compound  symmetry  method  remark  mixing energy relative to TaVGe and TaVSi in the P6̄2m structure [meV per atom]
Ta₃V₃SiGe₂  P6̄2m  LDA  doubtful: it includes the strain energy of another functional's geometry  -12.41